Computed values

AlPt3O8 (space group No. 166) by r2SCAN+rVV10 → number of 5d electrons per platinum atom in filled states 7.5, occupied Pt 5d band center relative to the Fermi level -3.74 eV, number of 3p electrons per aluminum atom in filled states 0.6, occupied Al 3p band center relative to the Fermi level -4.57 eV, number of 2p electrons per oxygen atom in filled states 4.8, occupied O 2p band center relative to the Fermi level -3.64 eV
ZrY2K2Se6 (space group No. 12) by r2SCAN+rVV10 → dE_g/dP -55.1 meV/GPa, theoretical hydrostatic deformation potential of the gap (dE_g/dlnV) 1.83 eV, theoretical a_V (lowest direct gap) 0.60 eV, incompressibility K 33.2 GPa
C13H13CuKN2O3S (space group No. 2) by r2SCAN+rVV10 → formation energy from the elements -0.3 eV atom⁻¹
Ti5NaSe8 (space group No. 12) by hybrid DFT (HSE06) → max. abs. magnetic moment per Ti atom (within atomic spheres) 0.83 μB
CaMgIn4S8 (space group R3m) by DFT (r2SCAN) → formation energy relative to the convex hull 55 meV per atom, atomisation energy per atom 3.74 eV atom⁻¹, theoretical density 3.92 g/cm³
In3AgLa2 (space group No. 8) by DFT (r2SCAN) → volume magnetization μ_0M 0.028 T, spin polarization of the density of states at the Fermi level 56 %
molybdenum(IV) telluride (space group No. 31) by r2SCAN+rVV10 → C44 0.7 GPa, C55 20.7 GPa, C66 48.7 GPa
RbTmHgTe3 (space group Cmcm) by r2SCAN+rVV10 → electron density-of-states effective mass 0.41 m_e, effective density of states in the conduction band at 300 K 6.7e+18 cm⁻³, energy separation between the two lowest conduction bands 0.44 eV, hole effective mass 0.41 m_e, density of states effective mass of holes 0.64 m_e, effective density of states in the valence band at 300 K 1.3e+19 cm⁻³
BeTlRbBr4 (space group No. 11) by r2SCAN+rVV10 shifted to the HSE06 gap → zero-frequency electronic refractive index 1.87, ε_inf 3.50, 589 nm refractive index 1.92, zero-frequency electronic birefringence Δn(0) 0.021, refractive-index anisotropy at 589 nm 0.024, V-number 28
Y2NiZn (space group Amm2) by DFT (r2SCAN) → minimum nickel–zinc bond distance d_min 2.60 Å, minimum yttrium–nickel bond distance d_min 2.83 Å, minimum yttrium–zinc bond distance d_min 2.91 Å
AgCu5Cl12 (space group P-1) by r2SCAN+U+rVV10 → average spin moment m_s per Ag site including the moments it induces 1 μB
CrCu2Se4 (space group No. 111) by r2SCAN+rVV10 shifted to the HSE06 gap → theoretical absorption onset energy minus bandgap 0.61 eV, E_onset (direct absorption, α = 10/μm) 1.69 eV, α_direct at λ = 589 nm 35 per μm, maximum theoretical PV efficiency for a 0.5-micrometer-thick absorber (direct absorption only) 15.2 %
C8H10Br2CdN6O2 (space group P-1) by r2SCAN+rVV10 → number of 4d electrons per cadmium atom in filled states 10, occupied Cd 4d band centre relative to the VBM -6.88 eV, number of 2p electrons per carbon atom in filled states 2.4, occupied C 2p band centre relative to the VBM -5.76 eV, number of 2p electrons per oxygen atom in filled states 4.7, occupied O 2p band centre relative to the VBM -3.04 eV
Zr2InS4 (space group No. 10) by r2SCAN+rVV10 → C44 5.6 GPa, C55 12.5 GPa, C66 40.6 GPa, C15 2.0 GPa, C25 -2.4 GPa, C35 3.4 GPa
Au3In (space group Pmmn) by DFT (r2SCAN) → CIE L* 83, CIELAB a* (+ red, − green) 1, b* value -1, CIELAB chroma C* 1
TaNiO4 (space group No. 13) by r2SCAN+U shifted to the HSE06 gap → zero-frequency electronic refractive index 2.77, ε_inf 7.65, 589 nm refractive index 3.61, zero-frequency electronic birefringence Δn(0) 0.614, refractive-index anisotropy at 589 nm 1.052, E_onset (direct absorption, α = 1/μm) 1.90 eV
ReFeBa2O6 (space group No. 139) by r2SCAN+U → Fe spin moment magnitude (with SOC) 3.46 μB, Re spin moment magnitude (with SOC) 0.42 μB, total m_s (with SOC) 3.03 μB per formula unit
K6Co2O7 (space group P21/c) by r2SCAN+U → elastic shear modulus 19.1 GPa, Young's modulus E 49.2 GPa, ν 0.29, theoretical density 2.84 g/cm³, incompressibility K 38.5 GPa, universal anisotropy 0.10
Zn2Ti3Sc2 (space group No. 160) by DFT (r2SCAN) → C11 156 GPa, C12 67.7 GPa, C13 44.3 GPa, C33 189 GPa, C44 43.7 GPa, C14 21.2 GPa
Ir2MoSi (space group P4/mmm) by DFT (r2SCAN) → volume-normalised absorption cross-section of a small spherical particle in water over 400–700 nm 7.7 μm²/μm³, volume-normalised absorption cross-section of a small spherical particle in water over 700–1350 nm 4.0 μm²/μm³
Cs2ThIBr5 (space group I4mm) by r2SCAN+rVV10 → average Cs Bader charge 0.86 e, average Th Bader charge 2.40 e, average I Bader charge -0.65 e, average Br Bader charge -0.70 e
Ta2InSe4 (space group No. 44) by r2SCAN+rVV10 → C44 11.3 GPa, C55 50.0 GPa, C66 11.9 GPa
AgTiZr4 (space group No. 123) by DFT (r2SCAN) → Zr-4d N(E_F) per eV per Zr atom 0.84, Ti-3d N(E_F) per eV per Ti atom 1.49, Ag-4d N(E_F) per eV per Ag atom 0.056
Ti4InSe8 (space group No. 166) by r2SCAN+rVV10 → volume-normalised absorption cross-section of a small spherical particle in water over 400–700 nm 17 μm²/μm³, volume-normalised absorption cross-section of a small spherical particle in water over 700–1350 nm 7.1 μm²/μm³
AlIn4AgTe8 (space group No. 111) by r2SCAN+rVV10 → ratio of bulk to shear moduli (K/G) 2.03, longitudinal wave velocity 2.97 km s⁻¹, shear sound velocity 1.62 km s⁻¹, average sound velocity 1.81 km s⁻¹, Debye temperature 166 K, minimum lattice contribution to the thermal conductivity 0.33 W/(m·K)
Au2Ca (space group No. 194) by DFT (r2SCAN) → nearest-neighbour Au–Au distance 2.73 Å, minimum calcium–gold bond distance d_min 3.14 Å
Y2Pd6Si (space group R-3m) by DFT (r2SCAN) → real dielectric function ε_1(633 nm) 4.8, imaginary part of the relative permittivity at 633 nm 22
UCe2Rb3Te6 (space group No. 12) by r2SCAN+rVV10 → volume per atom 40 Å3/atom
V4Ru5Ga (space group P4/mmm) by DFT (r2SCAN) → number of 3d electrons per vanadium atom in filled states 3.8, occupied V 3d band center relative to the Fermi level -2.85 eV, number of 4d electrons per ruthenium atom in filled states 7.3, occupied Ru 4d band center relative to the Fermi level -3.46 eV, number of 4s electrons per gallium atom in filled states 1.0, occupied Ga 4s band center relative to the Fermi level -8.01 eV
KHg2 (space group Imma) by DFT (r2SCAN) → nearest-neighbour Hg–Hg distance 3.06 Å, minimum potassium–mercury bond distance d_min 3.57 Å
Sn3RbCl7 (space group No. 12) by r2SCAN+rVV10 → electron density-of-states effective mass 1.1 m_e, effective density of states in the conduction band at 300 K 2.9e+19 cm⁻³, energy separation between the two lowest conduction bands 0.68 eV, hole effective mass 1.3 m_e, density of states effective mass of holes 3.1 m_e, effective density of states in the valence band at 300 K 1.4e+20 cm⁻³
PaCl3 (space group No. 63) by r2SCAN+rVV10 → volume per atom 29 Å3/atom